r2SCAN predicts that Mo substituting for Al in NiAs-type AlP (P63/mmc) (1 in 24) has a density of states within about 0.4 eV of the Fermi level of 0.140 states/eV per atom, a spin polarisation near the Fermi level of 19.23 %, a net spin moment of the cell of 2.65 μB and a largest spin moment on one atom of 1.742 μB.

PBEsol gives neutral In on the Sb site in orthorhombic GaInAsSb (I212121) (supercell size: 32 atoms) a mean outward shift of the defect site's first shell of neighbours of -0.004 Å and a largest shift of a host atom of 0.127 Å.